First-principles data

| Formula | Case | Theory | Remark | Result |
|---|---|---|---|---|
| dissociation of cyclo[C(CH2CH3)(SiCl)CHCHCHCH]* into cyclo[C(CH2CH3)(Si)CHCHCHCH]* and Cl* on the Si-terminated IrSi(011) surface (axes b < a < c) | - | r²SCAN+rVV10//rev-vdW-DF2 | the same calculation in rev-vdW-DF2 missed its lab check; the saddle has no imaginary mode on a rigid slab | activation energy from the adsorbed reactant 0.34 eV |
| gas-phase reaction Zn(NHMe)2 → ZnH(NHMe) + HN=CH2 | - | r²SCAN-D4//PBE0-D3(BJ) | not checked against measurements | single-step enthalpy barrier at 298 K 163.0 kJ/mol |
| GaN:Sc (25 cat%), layered hexagonal structure with the layers fixed flat | clamped to the wurtzite phase's (0001) plane at -3% biaxial strain, one quasi-random Ga36Sc12N48 cell | HSE06 on r²SCAN+rVV10 geometries | not checked against measurements | VBM relative to the wurtzite film's VBM (anion-aligned) 0.47 eV; CBM relative to the wurtzite film's CBM (anion-aligned) -0.36 eV |
| fluorine interstitial at the coincident-site interface joining NiAl(110) to the Ta-terminated WC-type TaN(0001) face | one solute atom per 1.51 nm², matched at 13:20 surface cells, rotated by 16.1°, TaN strained by 1.5% and -0.6% | RPBE | the same calculation in r2SCAN missed its lab check; an idealized interface, with no sites tried inside the TaN; the conductor would break within itself first | Rice-Wang ΔW_sep per solute, solute retained on the cleaved NiAl surface (< 0 embrittling) -2.43 eV |